{"compound": "Ti2Mo2CN3", "space_group": "Imm2", "method": "MACE-MPA-0 (machine-learned potential)", "ΔHf [eV/atom]": -0.82}
{"compound": "Janus SnSSe", "system": "2D sheet, 1-layer", "method": "revTPSS", "electron band mass [m_e]": 0.33}